Simulation summary

* rhombohedral Li16 N8 Nb2 O1 in R-3, No. 148, +0.8% (0001) biaxial strain: PBE electron band mass 1.02 m0
* Sr2ZrSnO6 in P4/m: vdW-DF-C09 electron band mass 0.43 m0
* ScCdInO4 in R3m: AM05 electron band mass 0.23 m0
* monoclinic S4 Se2 Sn3 in Cm, No. 8: PBE+D3(BJ) electron band mass 0.34 m0
* CaHI (calcium hydride iodide), atomically thin sheet, in the CaHBr lattice: PBEsol electron band mass 0.42 m0
* trigonal S6 Sn2 Ti1 in P-3m1, No. 164: PBE+D3(BJ) electron band mass 0.97 m0
* NaCl-type sodium hydride, uniaxially strained by -2.4% along [001]: PBE+D3(BJ) electron band mass 0.47 m0
* tetragonal ScTaO4 (scandium orthotantalate) in I41md, No. 109: PBEsol electron band mass 0.88 m0
* triclinic Ge2 Mg1 O5 in P-1, No. 2: PBEsol electron band mass 0.31 m0
* monoclinic Al1 B3 N4 in C2/m, No. 12, under biaxial strain of +1% in the (001) plane, other dimensions fixed: r2SCAN+rVV10 electron band mass 0.86 m0
* Ga2Al2P3As in Pm, +3.6% biaxial strain in the (100) plane, other dimensions held: rSCAN electron band mass 0.12 m0
* monoclinic zirconium oxide, under biaxial strain of -2.25% in the (010) plane, other dimensions fixed: LDA (remark: doubtful) electron band mass 1.31 m0
* monoclinic ordered Ge0.5Si0.5O2 in P21, No. 4, -0.75% (001) biaxial strain: PBEsol electron band mass 0.56 m0
* α-quartz silicon(IV) oxide in P3121, No. 152, -0.75% (0001) biaxial strain: PBE+D4 electron band mass 0.50 m0; vs measured: SiO2 (amorphous): electron mass 0.5 m_e (film, tunnelling effective mass, thermally grown thin oxide, Fowler-Nordheim tunnelling)
* tetragonal Ba1 O6 Pb1 Ti2 in I4mm, No. 107: revTPSS (remark: doubtful) electron band mass 0.65 m0
* orthorhombic Ta2O5 (tantalum(V) oxide) in Cmmm, No. 65: PBE+rVV10L (remark: doubtful) electron band mass 0.41 m0
* cubic barium titanium oxide: PBEsol electron band mass 0.57 m0; vs measured: BaTiO3 (P4mm): electron mass 6.5 m_e (n-type)
* rhombohedral Al1 Ca1 In1 O4 in R3m, No. 160: PBE electron band mass 0.33 m0
* wurtzite cadmium(II) telluride in P63mc, No. 186: PW91 electron band mass 0.05 m0; vs measured: CdTe (phase not stated): electron mass 0.096 m_e (zone-centre band edge, estimated for 0 K)
* trigonal Ga5 In1 N6 in P3m1, No. 156: PBEsol electron band mass 0.13 m0
* Ge2SSe, sheet, +2% biaxial strain in its plane: PBEsol (remark: doubtful) electron band mass 0.22 m0
* tetragonal Au1 Br6 Cs2 In1 in I4/mmm, No. 139: PBE (remark: doubtful) electron band mass 1.01 m0
* wurtzite BP in P63mc, +0.5% biaxial strain in the (0001) plane: r2SCAN electron band mass 0.34 m0; vs measured: unstrained BP (zincblende, F-43m): electron mass 0.67 m_e (300 K)
* monoclinic ordered Sn0.75Si0.25O2 in C2/m, No. 12: GLLB-SC electron band mass 0.29 m0